Calculations on a Hf substitutional on Al adjacent to a Hf substitutional on Al in aluminum nitride (charge 0, spin 1, about Cs symmetry, nucleus: Al with 4 N at 1.80 to 1.90 Å, 3.28 Å from the atom with the most spin) with PBEsol on HSE06 geometries (remark: the ground state is unsure) yield a quadrupole coupling constant C$_{Q}$(²⁷Al) of 3.37 MHz and a Voronoi spin population of the atom of 0.021 electrons.
With HSE06, we obtain for a Ca substitutional on Al adjacent to a Ca substitutional on Al in sapphire (alumina) (charge -1, spin 1/2, about C1 symmetry, nucleus: Al with 6 O at 1.82 to 1.97 Å, 1.92 Å from the atom with the most spin) a quadrupole coupling constant C$_{Q}$(²⁷Al) of 3.75 MHz, an asymmetry parameter η of 0.08, a Voronoi spin population of the atom of -0.008 electrons, a s-orbital spin population in the atom's PAW sphere of -0.002 electrons, an integrated p spin density inside the atomic PAW sphere of -0.004 electrons and an integrated d spin density inside the atomic PAW sphere of -0.002 electrons.